Computed values

homogeneous gas reaction in which SiH3Br and AlH3 swap ligands to yield SiH4 and AlH2Br | transition-state theory with Eckart tunneling on PBE0-D3(BJ)//ωB97X-D3(BJ) (remark: not checked against measurements; overstated, as the saddle lies below the reactants) | log10 k_HPL at 100 °C (k in cm³/molecule/s) -11.5 | log10 k_HPL at 200 °C (k in cm³/molecule/s) -11.7 | log10 k_HPL at 300 °C (k in cm³/molecule/s) -11.8 | log10 k_HPL at 400 °C (k in cm³/molecule/s) -11.8
gas-phase protolysis Ti(N(CH3)2)2Cl2 + N2H4 → Ti(N(CH3)2)(NH2NH)Cl2 + HN(CH3)2 | transition-state theory with Eckart tunneling on PW6B95-D3(BJ)//ωB97X-D3(BJ) (remark: the same calculation in ωB97M-V missed its lab check on rates) | log10 k_HPL at 100 °C (k in cm³/molecule/s) -19.1 | log10 k_HPL at 200 °C (k in cm³/molecule/s) -18.5 | log10 k_HPL at 300 °C (k in cm³/molecule/s) -18.0 | log10 k_HPL at 400 °C (k in cm³/molecule/s) -17.6
homogeneous gas reaction in which GeCl(CH3)3 and Al(CH3)3 swap ligands to yield Ge(CH3)4 and Al(CH3)2Cl | transition-state theory with Eckart tunneling on PBE0-D3(BJ)//ωB97X-D3(BJ) (remark: not checked against measurements) | log10 k_HPL at 100 °C (k in cm³/molecule/s) -24.1 | log10 k_HPL at 200 °C (k in cm³/molecule/s) -22.2 | log10 k_HPL at 300 °C (k in cm³/molecule/s) -20.9 | log10 k_HPL at 400 °C (k in cm³/molecule/s) -20.0
reaction VCl4(g) + SiHCl3(g) → V(SiCl3)Cl3(g) + HCl(g) | transition-state theory with Eckart tunneling on r2SCAN-D4//ωB97X-D3(BJ) (remark: not checked against measurements; spin-contaminated) | log10 k_HPL at 100 °C (k in cm³/molecule/s) -38.0 | log10 k_HPL at 200 °C (k in cm³/molecule/s) -33.0 | log10 k_HPL at 300 °C (k in cm³/molecule/s) -29.7 | log10 k_HPL at 400 °C (k in cm³/molecule/s) -27.3
gas-phase formation of B(CH3)2(OCH3) and CH4 from B(CH3)3 and CH3OH by protonolysis | transition-state theory with Eckart tunneling on r2SCAN-D4//ωB97X-D3(BJ) (remark: the same calculation in ωB97M-V missed its lab check on rates) | log10 k_HPL at 100 °C (k in cm³/molecule/s) -23.9 | log10 k_HPL at 200 °C (k in cm³/molecule/s) -22.0 | log10 k_HPL at 300 °C (k in cm³/molecule/s) -20.7 | log10 k_HPL at 400 °C (k in cm³/molecule/s) -19.7
the gas-phase ligand exchange PtH2(CH3)Cp + SiH4 → PtH3Cp + SiH3CH3 | transition-state theory with Eckart tunneling on r2SCAN-D4//ωB97X-D3(BJ) (remark: not checked against measurements; part of the path wasn't followed, so the barrier may be higher; a far lower saddle may exist) | log10 k_HPL at 100 °C (k in cm³/molecule/s) -36.4 | log10 k_HPL at 200 °C (k in cm³/molecule/s) -31.6 | log10 k_HPL at 300 °C (k in cm³/molecule/s) -28.4 | log10 k_HPL at 400 °C (k in cm³/molecule/s) -26.2
homogeneous gas reaction in which SnH(CH3)3 and BH3 swap ligands to yield SnH2(CH3)2 and BH2CH3 | transition-state theory with Eckart tunneling on ωB97M-V//ωB97X-D3(BJ) (remark: not checked against measurements) | log10 k_HPL at 100 °C (k in cm³/molecule/s) -17.0 | log10 k_HPL at 200 °C (k in cm³/molecule/s) -16.2 | log10 k_HPL at 300 °C (k in cm³/molecule/s) -15.6 | log10 k_HPL at 400 °C (k in cm³/molecule/s) -15.2
gas-phase protolysis W((CH3)3CN)2(N(CH3)2)2 + N2H4 → W((CH3)3CN)2(N(CH3)2)(NH2NH) + HN(CH3)2 | transition-state theory with Eckart tunneling on r2SCAN-D4//ωB97X-D3(BJ) (remark: the same calculation in ωB97M-V missed its lab check on rates) | log10 k_HPL at 100 °C (k in cm³/molecule/s) -19.8 | log10 k_HPL at 200 °C (k in cm³/molecule/s) -19.0 | log10 k_HPL at 300 °C (k in cm³/molecule/s) -18.3 | log10 k_HPL at 400 °C (k in cm³/molecule/s) -17.9